Within HSE06, ZnMgSe2 (space group Cm, no. 8) (biaxially strained by +0.8% in the (10-10) plane ({211} in cubic notation)) is found to have a computed widest band gap in the vicinity of the Fermi level of 2.696 eV and a computed ε(lowest unoccupied) − ε(highest occupied) of 2.696 eV.

Within PBEsol, InMg6Ba2 (space group C2/m, no. 12) is found to have a DOS near EF (about ±0.4 eV) of 0.639 states/eV per atom.

Within PBEsol, a SnGa3Pd(010) slab (space group P2_1/m, no. 11) (film 5.8 angstroms in thickness) (remark: doubtful) is found to have a DOS near EF (about ±0.2 eV) of 0.382 states/eV per atom.

A neutral W vacancy (site 1 of 2) in SnW2TaS8 (space group P3m1, no. 156) (36-atom host supercell, chemical potentials taken from the elemental phases) was studied in HSE06 (remark: doubtful: it includes the strain energy of another functional's geometry), where its defect formation energy equals 5.58 eV.

Within HISS, the (10-10) surface of NiCu5 (space group P-3m1) (6.5 Å film) is found to have a computed band gap Eg of 0.00 eV.

Within HSE06, a Cd dopant on a Sn site in Sn2CoY6 (space group P31m, no. 157) (sublattice concentration 1/6) (remark: doubtful: it includes the strain energy of another functional's geometry) is found to have a substitution energy E_sub of 1.00 eV.

Ti substituting for Sc (site 1 of 3) in Sc3MnS6 (space group R3) (1 in 9) was studied in PBEsol, where its DOS near EF (about ±0.4 eV) equals 0.264 states/eV per atom, its spin polarisation in the vicinity of the Fermi level equals 70.06 %, its total magnetic moment per cell equals 13 Bohr magnetons and its largest on-site spin moment equals 3.837 Bohr magnetons.

Sn substituting for Al in WAl12 (space group Im-3) (1 in 24) was studied in PET-OMat-S (machine-learned potential), where its substitution energy E_sub equals 0.64 eV.